With r2SCAN-D4/SMD//B3LYP-D4, we obtain for the aqueous cleavage of the B-N bond of B(OH)2-NHBH2 (a cluster model of boron nitride) by HF with H3O⁺ (with 3 extra waters treated explicitly, 1 mol L⁻¹ preassembled etchant, via an associative path other than the lowest path identified) (remark: this method missed its lab check) an effective activation Gibbs energy at 25 °C (maximum rise above the lowest preceding minimum, reactants included) of 58.7 kJ/mol. Calculations on the aqueous SiH3-SnH3 + OH⁻ reaction (Si–Sn cleavage, SiGeSn cluster model) (1 M etchant, 3 more waters treated explicitly, associative channel) with LC-ωPBE-D3(BJ)/SMD//B3LYP-D4 (remark: this method missed its lab check) yield an effective activation Gibbs energy at 25 °C (maximum rise above the lowest preceding minimum, reactants included) of 58.7 kJ/mol and a log₁₀(k_TST/s⁻¹) per bond (25 °C, [etchant] = 1 M) of 2.5. With r2SCAN-D4/SMD//B3LYP-D4, we obtain for Si nitride Si-N scission by HF (Si(NHSiH3)2(OH)-NHSiH3 cluster, aqueous phase) (microsolvated by 3 extra waters, 1 mol/L etchant, associative route, not the most favorable path found) (remark: this method missed its lab check; ωB97M-V's Si-N barriers are far below those from measured etch rates) an effective activation Gibbs energy at 25 °C (maximum rise above the lowest preceding minimum, reactants included) of 51.6 kJ/mol. Calculations on the rupture of the silicon–oxygen bond of SiF3–OB(OH)2, a molecular model of borosilicate glass, through H3O⁺-mediated acid hydrolysis in water (1 M etchant, 3 more waters treated explicitly, associative channel) with ωB97M-V/SMD//B3LYP-D4 (remark: this method missed its lab check; a lower path may exist; probably too high, as the hydronium must stay beside the bond) yield an effective activation Gibbs energy at 25 °C (maximum rise above the lowest preceding minimum, reactants included) of 65.4 kJ/mol, a log₁₀(k_TST/s⁻¹) per bond (25 °C, [etchant] = 1 M) of 1.3 and a per-bond log_10(k_TST/L mol⁻¹ s⁻¹) at 25 °C in the dilute limit of 1.3. With ωB97M-V/C-PCM//B3LYP-D4, we obtain for Ga–N bond oxidation in Ga(OH)2(H2O)-NH2 (GaN cluster model) by aqueous H2O2 (with 3 extra water molecules treated explicitly, 1 mol L⁻¹ etchant, oxidation via a multistep mechanism) (remark: this method missed its lab check; probably too high, as this functional overestimates saddles with a long O-O bond; the metal has fewer neighbors than in many solids, so may react far more easily than its film; the metal may hold too few waters; ωB97M-V's barriers on metals are below measured ones) an effective activation Gibbs energy at 25 °C (maximum rise above the lowest preceding minimum, reactants included) of 155.3 kJ/mol and a log₁₀(k_TST/s⁻¹) per bond (25 °C, [etchant] = 1 M) of -14.4. With PBE0-D3(BJ)/SMD//B3LYP-D4, we obtain for the aqueous cleavage of the Si-Si bond of SiH-Si across the dimer of a nine-atom cage cut from Si(100) and capped with H (a cluster model of silicon) by OH⁻ (3 further explicit waters, etchant at 1 mol/L, associative path) (remark: this method missed its lab check) an effective activation Gibbs energy at 25 °C (maximum rise above the lowest preceding minimum, reactants included) of 52.9 kJ/mol and a log₁₀(k_TST/s⁻¹) per bond (25 °C, [etchant] = 1 M) of 3.5. Calculations on the aqueous cleavage of the As-O bond of As(OH)2-OAs(OH)2 (a cluster model of the native oxide of a III-V compound of As) by acid hydrolysis with H3O⁺ (1 M etchant, 3 more waters treated explicitly, associative channel) with ωB97M-V/SMD//B3LYP-D4 (remark: this method missed its lab check; probably too high, as the hydronium must stay beside the bond) yield an effective activation Gibbs energy at 25 °C (maximum rise above the lowest preceding minimum, reactants included) of 57.8 kJ/mol, a log₁₀(k_TST/s⁻¹) per bond (25 °C, [etchant] = 1 M) of 2.7 and a per-bond log_10(k_TST/L mol⁻¹ s⁻¹) at 25 °C in the dilute limit of 2.7. With ωB97M-V/C-PCM//B3LYP-D4, we obtain for the Si-Si bond-breaking attack of HF2⁻(aq) on the SiH2(OH)-SiH3 cluster model of silicon (1 M etchant, 3 more waters treated explicitly, associative channel) (remark: this method missed its lab check) an effective activation Gibbs energy at 25 °C (maximum rise above the lowest preceding minimum, reactants included) of 59.2 kJ/mol and a log₁₀(k_TST/s⁻¹) per bond (25 °C, [etchant] = 1 M) of 2.4. Calculations on the aqueous cleavage of the Si-O bond of Si(C3H7)(OH)2-OSiH3 (a cluster model of a low-k film or a silane's monolayer) by HF with H3O⁺ (3 further explicit waters, etchant at 1 mol/L, its parts already together, associative path) with ωB97M-V/SMD//B3LYP-D4 (remark: this method missed its lab check) yield an effective activation Gibbs energy at 25 °C (maximum rise above the lowest preceding minimum, reactants included) of 67.7 kJ/mol and a log10(k_Eyring/s⁻¹) per bond at 25 °C with 1 mol/L pre-associated etchant of 0.9. Calculations on the aqueous cleavage of the Si-O bond of Si(OH)2F-OSi(OH)3 (a cluster model of SiO2) by water (3 further explicit waters, in pure water, associative path) with r2SCAN-D4/SMD//B3LYP-D4 (remark: this method missed its lab check) yield an effective activation Gibbs energy at 25 °C (maximum rise above the lowest preceding minimum, reactants included) of 52.4 kJ/mol and a log10 k (Eyring, per bond, k in s⁻¹, 25 °C, pure water) of 3.6. With DLPNO-CCSD(T)/CBS//B3LYP-D4 plus ωB97M-V/SMD solvation, we obtain for the aqueous-phase Si-H cleavage reaction between NH3 and the Si(SiH3)3-H cluster representing silicon (with 3 extra water molecules treated explicitly, 1 mol L⁻¹ etchant, direct pathway involving no adduct) (remark: this method missed its lab check) an effective activation Gibbs energy at 25 °C (maximum rise above the lowest preceding minimum, reactants included) of 175.5 kJ/mol and a log₁₀(k_TST/s⁻¹) per bond (25 °C, [etchant] = 1 M) of -18.0. Calculations on the aqueous cleavage of the B-O bond of B(OH)2-OSi(OH)3 (a cluster model of borosilicate glass) by water (helped by acetic acid) (microsolvated by 3 extra waters, 1 mol/L etchant, associative route, not the most favorable path found) with ωB97M-V/C-PCM//B3LYP-D4 (remark: this method missed its lab check) yield an effective activation Gibbs energy at 25 °C (maximum rise above the lowest preceding minimum, reactants included) of 61.1 kJ/mol. With DLPNO-CCSD(T)/CBS//B3LYP-D4 plus ωB97M-V/SMD solvation, we obtain for the aqueous cleavage of the Si-N bond of Si(NH2)2F-NHSiH3 (a cluster model of silicon nitride) by water (3 further explicit waters, in pure water, associative path) (remark: this method missed its lab check; ωB97M-V's Si-N barriers are far below those from measured etch rates) an effective activation Gibbs energy at 25 °C (maximum rise above the lowest preceding minimum, reactants included) of 74.7 kJ/mol and a log10 k (Eyring, per bond, k in s⁻¹, 25 °C, pure water) of -0.3. Calculations on the acidic hydrolysis of SiH3-Br with H3O⁺ in aqueous solution (Si–Br bond scission) (1 M etchant, 3 more waters treated explicitly, associative channel) with ωB97M-V/C-PCM//B3LYP-D4 (remark: this method missed its lab check; rough, as its top isn't a saddle; probably too high, as the hydronium must stay beside the bond) yield an effective activation Gibbs energy at 25 °C (maximum rise above the lowest preceding minimum, reactants included) of 64.8 kJ/mol and a log₁₀(k_TST/s⁻¹) per bond (25 °C, [etchant] = 1 M) of 1.4. Calculations on the cleavage of the Si–O bond by NH3 in water for the SiF3-OSiH3 cluster model of SiO2 (1 M etchant, 3 more waters treated explicitly, associative channel) with PBE0-D3(BJ)/SMD//B3LYP-D4 (remark: this method missed its lab check) yield a Gibbs energy of activation at 25 °C taken as the largest increase from the reactants or any preceding minimum on or off the reaction path of 81.6 kJ/mol and a log₁₀(k_TST/s⁻¹) per bond (25 °C, [etchant] = 1 M) of -1.5. With r2SCAN-D4/SMD//B3LYP-D4, we obtain for the aqueous cleavage of the Si-N bond of Si(OH)2-NH in the ring Si(OH)2NH(SiH2NH)2 (a cluster model of silicon nitride) by acid hydrolysis with H3O⁺ (3 further explicit waters, etchant at 1 mol/L, associative path) (remark: this method missed its lab check; ωB97M-V's Si-N barriers are far below those from measured etch rates) an effective activation Gibbs energy at 25 °C (maximum rise above the lowest preceding minimum, reactants included) of 37.0 kJ/mol and a log₁₀(k_TST/s⁻¹) per bond (25 °C, [etchant] = 1 M) of 6.3. Calculations on the aqueous cleavage of the Si-O bond of Si(OSiH3)F2-OSiH3 (a cluster model of SiO2) by water (helped by acetic acid) (3 further explicit waters, etchant at 1 mol/L, associative path) with r2SCAN-D4/SMD//B3LYP-D4 (remark: this method missed its lab check) yield an effective activation Gibbs energy at 25 °C (maximum rise above the lowest preceding minimum, reactants included) of 43.2 kJ/mol and a log₁₀(k_TST/s⁻¹) per bond (25 °C, [etchant] = 1 M) of 5.2. Calculations on HF-mediated Si–O bond scission in aqueous Si(OH)3-OZr(OH)3 (a molecular model of zirconium silicate) (1 M etchant, 3 more waters treated explicitly, associative channel) with ωB97M-V/C-PCM//B3LYP-D4 (remark: this method missed its lab check; the metal has fewer neighbors than in many solids, so may react far more easily than its film; the metal may hold too few waters; forms with a further bridge, which can be much lower, were left out) yield an effective activation Gibbs energy at 25 °C (maximum rise above the lowest preceding minimum, reactants included) of 67.6 kJ/mol and a log₁₀(k_TST/s⁻¹) per bond (25 °C, [etchant] = 1 M) of 1.0. With PBE0-D3(BJ)/SMD//B3LYP-D4, we obtain for the cleavage of the Ge–H bond in the germanium cluster model Ge(GeH3)(OH)2–H by HF in aqueous solution (1 M etchant, 3 more waters treated explicitly, associative channel) (remark: this method missed its lab check; ωB97M-V's barriers for Ge and SiGe are far above those from measured etch rates) an effective activation Gibbs energy at 25 °C (maximum rise above the lowest preceding minimum, reactants included) of 110.5 kJ/mol and a log₁₀(k_TST/s⁻¹) per bond (25 °C, [etchant] = 1 M) of -6.6. Calculations on the aqueous oxidation of the Si-H bond of Si(OSiH3)3-H (a cluster model of silicon's native oxide) by H2O2 with HCl (3 further explicit waters, etchant at 1 mol/L, its parts already together, an alternative to the lowest path found, one-step oxidation) with r2SCAN-D4/SMD//B3LYP-D4 (remark: this method missed its lab check) yield an effective activation Gibbs energy at 25 °C (maximum rise above the lowest preceding minimum, reactants included) of 75.2 kJ/mol. Calculations on the aqueous cleavage of the Si-O bond of SiF3-OGe(OH)3 (a cluster model of SiGe's oxide) by OH⁻ (3 further explicit waters, etchant at 1 mol/L, an alternative to the lowest path found, associative path) with PBE0-D3(BJ)/SMD//B3LYP-D4 (remark: this method missed its lab check) yield an effective activation Gibbs energy at 25 °C (maximum rise above the lowest preceding minimum, reactants included) of 77.7 kJ/mol. With LC-ωPBE-D3(BJ)/SMD//B3LYP-D4, we obtain for Si nitride Si-N bond cleavage by HF + H3O⁺ (Si(NH2)2(OH)-NH2 cluster, water as solvent) (microsolvated by 3 additional H2O, c(preassociated etchant) = 1 mol/L, associative path) (remark: this method missed its lab check; another path, with a much lower barrier, may be taken instead; ωB97M-V's Si-N barriers are far below those from measured etch rates) an effective activation Gibbs energy at 25 °C (maximum rise above the lowest preceding minimum, reactants included) of 53.3 kJ/mol and a log10(k_Eyring/s⁻¹) per bond at 25 °C with 1 mol/L pre-associated etchant of 3.5. With ωB97M-V/C-PCM//B3LYP-D4, we obtain for the aqueous cleavage of the Y-O bond of YCl2(H2O)-OY(OH)2(H2O) (a cluster model of Y2O3) by HF (3 further explicit waters, etchant at 1 mol/L, a path on which the metal first binds the new group) (remark: this method missed its lab check; the metal has fewer neighbors than in many solids, so may react far more easily than its film; the metal may hold too few waters; ωB97M-V's barriers on metals are below measured ones; forms with a further bridge, which can be much lower, were left out) an effective activation Gibbs energy at 25 °C (maximum rise above the lowest preceding minimum, reactants included) of 80.1 kJ/mol and a log₁₀(k_TST/s⁻¹) per bond (25 °C, [etchant] = 1 M) of -1.2. Calculations on the aqueous cleavage of the Si-Sn bond of Si(OH)3-SnH3 (a cluster model of SiGeSn) by HF (3 further explicit waters, etchant at 1 mol/L, associative path) with LC-ωPBE-D3(BJ)/SMD//B3LYP-D4 (remark: this method missed its lab check) yield an effective activation Gibbs energy at 25 °C (maximum rise above the lowest preceding minimum, reactants included) of 55.9 kJ/mol and a log₁₀(k_TST/s⁻¹) per bond (25 °C, [etchant] = 1 M) of 3.0. With r2SCAN-D4/SMD//B3LYP-D4, we obtain for Ge-Sn bond oxidation in an aqueous medium with HO2⁻ as the oxidant (GeSn represented by a GeH3-SnH3 cluster) (3 addl. explicit H2O, 1 M etchant, alt. path (not lowest found), stepwise oxidation) (remark: this method missed its lab check) an effective activation Gibbs energy at 25 °C (maximum rise above the lowest preceding minimum, reactants included) of 68.7 kJ/mol. Calculations on the aqueous Si(OH)3-OSi(OH)3 + OH⁻ reaction (Si–O cleavage, SiO2 cluster model) (1 M etchant, 4 more waters treated explicitly, associative channel) with PBE0-D3(BJ)/SMD//B3LYP-D4 (remark: this method missed its lab check) yield an effective activation Gibbs energy at 25 °C (maximum rise above the lowest preceding minimum, reactants included) of 66.3 kJ/mol and a log₁₀(k_TST/s⁻¹) per bond (25 °C, [etchant] = 1 M) of 1.2. Calculations on aqueous-phase Ge–Si bond scission by HF2⁻ in the Ge(OSiH3)2(SiH3)-SiH3 model cluster for SiGe under native oxide (microsolvated by 3 extra waters, 1 mol/L etchant, associative route, not the most favorable path found) with LC-ωPBE-D3(BJ)/SMD//B3LYP-D4 (remark: this method missed its lab check; rough, as a constrained structure stands in for a saddle; ωB97M-V's barriers for Ge and SiGe are far above those from measured etch rates) yield an effective activation Gibbs energy at 25 °C (maximum rise above the lowest preceding minimum, reactants included) of 165.8 kJ/mol. With PBE0-D3(BJ)/SMD//B3LYP-D4, we obtain for the HF-aided breaking of the Si-Si bond by H2O under aqueous conditions in silicon modeled as the cluster Si(SiH3)(OH)2-SiH3 (with 3 extra water molecules treated explicitly, 1 mol L⁻¹ etchant, direct pathway involving no adduct) (remark: this method missed its lab check) an effective activation Gibbs energy at 25 °C (maximum rise above the lowest preceding minimum, reactants included) of 95.5 kJ/mol and a log₁₀(k_TST/s⁻¹) per bond (25 °C, [etchant] = 1 M) of -3.9. Calculations on Si–N bond cleavage in Si(OH)3-NH2 (silicon nitride cluster model) via acid hydrolysis with aqueous H3O⁺ (microsolvated by 2 extra waters, 1 mol/L etchant, associative route, not the most favorable path found) with r2SCAN-D4/SMD//B3LYP-D4 (remark: this method missed its lab check; ωB97M-V's Si-N barriers are far below those from measured etch rates) yield an effective activation Gibbs energy at 25 °C (maximum rise above the lowest preceding minimum, reactants included) of 29.7 kJ/mol. Calculations on water-induced Si–Si bond scission in the Si(SiH3)(OH)F-SiH3 cluster model of silicon in aqueous solution (extra explicit H2O: 3, medium: pure water, path: associative, not the lowest found) with LC-ωPBE-D3(BJ)/SMD//B3LYP-D4 (remark: this method missed its lab check) yield an effective activation Gibbs energy at 25 °C (maximum rise above the lowest preceding minimum, reactants included) of 99.3 kJ/mol. With ωB97M-V/C-PCM//B3LYP-D4, we obtain for the reaction of F⁻ with the SiGe oxide cluster model Si(OH)3-OGe(OH)3 that breaks the Si–O bond in aqueous solution (1 M etchant, 3 more waters treated explicitly, associative channel) (remark: this method missed its lab check) an effective activation Gibbs energy at 25 °C (maximum rise above the lowest preceding minimum, reactants included) of 48.5 kJ/mol and a log₁₀(k_TST/s⁻¹) per bond (25 °C, [etchant] = 1 M) of 4.3. With r2SCAN-D4/SMD//B3LYP-D4, we obtain for the aqueous cleavage of the Zr-O bond of Zr(OH)3-OZr(OH)3 (a cluster model of ZrO2) by H2O2 (keeping its O-O bond) (3 further explicit waters, etchant at 1 mol/L, an alternative to the lowest path found, a path on which the metal first binds the new group) (remark: this method missed its lab check; the metal has fewer neighbors than in many solids, so may react far more easily than its film; the metal may hold too few waters; ωB97M-V's barriers on metals are below measured ones; forms with a further bridge, which can be much lower, were left out) an effective activation Gibbs energy at 25 °C (maximum rise above the lowest preceding minimum, reactants included) of 77.9 kJ/mol.